formula; symmetry; functional; mean electron mass [m_e]; measured
monoclinic Ba₂BiTaO₆; -; r²SCAN; 0.56; -
willemite-II trisilicon tetranitride; I4̄3d; r²SCAN; 0.80; Si3N4 (amorphous): electron mass = 0.5 m_e (film, approximate value)
MoSeS; P-3m1; HSE06 with spin-orbit coupling where it matters; 0.72; -
CaIn2Te4; R-3m; r2SCAN+rVV10; 0.12; -
low cristobalite (silicon(IV) oxide); -; r²SCAN; 0.54; SiO2 (amorphous): electron mass = 0.5 m_e (film, tunnelling effective mass, thermally grown thin oxide, Fowler-Nordheim tunnelling)
PbY₄Ge₃O₁₄; R3̄m; r²SCAN; 0.50; -
NaSmSe₂; R3̄m; r2SCAN+rVV10; 0.49; -
Bi4I3Br; Cmc21; r2SCAN+rVV10; 0.28; -
InTeI; P2₁/c; r²SCAN; 0.61; -
TlCrSn₂Se₆; P3̄1m; r2SCAN+rVV10; 0.70; -
Ba₂HgWO₆; R3̄; r²SCAN; 0.44; -
RbCaI3; Pnma; r2SCAN, without spin-orbit coupling; 1.34; -